sodium trifluorocuprate in Pnma, #62 / r2SCAN / largest spin moment on one atom 0.786 μB
Al$_3$GaIn$_2$N$_6$ in Pm, #6 / PET-OMat-S (machine-learned potential) / shear modulus (Hill average) 91.62 GPa / Young's modulus (Hill average) 230.6 GPa / Poisson's ratio (Hill average) 0.259 / Vickers hardness (empirical estimate) 13.84 GPa
Ti2CoIn in P-1, Fe substituting for Co, 1 in 6 / BEEF-vdW (remark: doubtful: the average over energy may be far from the value at the Fermi level itself, and can even change the other way) / density of states within about 0.4 eV of the Fermi level 0.909 states/eV per atom
Rh$_2$Mg$_2$Sr in I4/mmm, #139, Al$_\text{Mg}$ center, 1-in-10 replacement / r2SCAN+rVV10 / substitution energy -1.34 eV
CrLiSe$_2$ in R-3m, #166, (11-20) face, 7.3-Å-thick slab / r2SCAN / calculated band gap 0.34 eV
Pd$_2$Ti in I4/mmm, #139, (001) face, 8.6-Å-thick slab / PBEsol / density of states within about 0.2 eV of the Fermi level 1.007 states/eV per atom
LaCsSTe in R3m, #160, neutral V$_\text{Te}$ center, 28-site supercell / r2SCAN (remark: doubtful: the moment doesn't fit the electron count, so bands are partly filled on this k-mesh) / calculated widest gap near the Fermi level 1.469 eV / calculated gap between filled and empty levels 0.000 eV
La$_2$AsTe in R-3m, #166, (11-20) face, 11.0-Å-thick slab / PET-OMAD-S (machine-learned potential) / surface energy 0.80 J/m2